We ran DFT (r2SCAN) on MgBa2 (space group Pnma, No. 62) and found that its resistivity × MFP, worst axis is 254 ×10⁻¹⁶ Ω m².
When Zr2V17 (space group R-3m) is calculated with DFT (r2SCAN), the resistivity × MFP, worst axis is 19.2 ×10⁻¹⁶ Ω m² and the transport spin polarisation is -1 %.